Calculated properties

We ran PET-MAD-S 1.6 (machine-learned potential) on ScAlB₂N₄ in #156 and found that its mean atomic volume is 9.1 Å³/atom.
When a neutral N interstitial defect in TiTaAl₆ in #65 (32-atom cell, from the pure elements) is calculated with PET-OMAD-S (machine-learned potential), the defect formation energy is -0.23 eV.
When a neutral vacant P site (next to 3 Al and 1 Ga) in InGa₂Al₃P₆ in #157 (36-atom cell, from the pure elements) is calculated with SevenNet-l3i5 (machine-learned potential), the defect formation energy is 3.74 eV.
When substitutional P on the O site in calcite-type aluminum orthoborate in #167 (4.17% P) is calculated with mBJ, the total spin magnetic moment of the cell is 1 μ_B and the largest local spin magnetic moment μ_spin is 0.471 μ_B.
We ran DFT-PBE on PbSiGe₂ in #160 and found that its D(E) averaged from about 0.2 eV below to about 0.2 eV above EF is 0.135 states/eV per atom.
When Hf₄Zr₂C₃N₃ in #12 is calculated with DFT (LDA), the mean atomic volume is 11.7 Å³/atom.
We ran DFT-PBEsol on a neutral Li vacancy (site 1 of 2) in Li2TaNbO6 in R3 (40-atom cell) and found that its mean outward displacement of first-shell atoms from the defect site is 0.103 Å and its maximum displacement of a host atom from its unrelaxed position is 0.127 Å.
We ran DFT-PBEsol on diamond cubic tin (1 1 0) (6.9 Å film, hydrogen-capped) and found that its valence band maximum below the vacuum level is 4.63 eV.